DFT results

CsCuMgF6 (Imma, no. 74); r²SCAN; occupation n_5p per Cs atom 6.0; barycentre of the filled part of the Cs 5p band referenced to the valence band edge E_v -4.55 eV; occupation n_3d per Cu atom 8.7; barycentre of the filled part of the Cu 3d band referenced to the valence band edge E_v -3.29 eV; occupation n_2p per F atom 5.7; barycentre of the filled part of the F 2p band referenced to the valence band edge E_v -1.82 eV
SrIrSb2 (Cmcm, no. 63); r2SCAN+rVV10; occupation n_5d per Ir atom 8.3; centroid of the occupied Ir 5d PDOS (E_F = 0) -3.01 eV; occupation n_5s per Sb atom 1.7; centroid of the occupied Sb 5s PDOS (E_F = 0) -9.99 eV; occupation n_5p per Sb atom 3.7; centroid of the occupied Sb 5p PDOS (E_F = 0) -3.59 eV
BaMg4Zn4 (P42/nmc); r²SCAN; occupation n_5p per Ba atom 6.0; centroid of the occupied Ba 5p PDOS (E_F = 0) -13.99 eV; occupation n_3d per Zn atom 10; centroid of the occupied Zn 3d PDOS (E_F = 0) -7.44 eV
CsLiBeI4 (P21/m, no. 11); r2SCAN+rVV10; occupation n_5p per Cs atom 6.0; barycentre of the filled part of the Cs 5p band referenced to the valence band edge E_v -7.94 eV; occupation n_5p per I atom 5.4; barycentre of the filled part of the I 5p band referenced to the valence band edge E_v -1.72 eV